Simulation summary

Crystal & Symmetry & Case & Functional & Remark & Result \\
\hline
B3Al5N8 & Cm & - & GGA-PBEsol & - & mean atomic volume 8.7 Å3/atom \\
TiSSe & - & two-dimensional crystal, at the lattice parameters of SnSSe & rSCAN & doubtful & valence band maximum below the vacuum level 6.25 eV \\
Pb2AsTaO6 & Amm2 & - & GGA-PBEsol & - & conduction-band effective mass 0.42 m_e \\
La2CrC4 & Ibam & - & GGA-PBE & - & a-axis lattice constant 7.823 Å; b lattice parameter 10.46 Å; lattice constant c 5.269 Å \\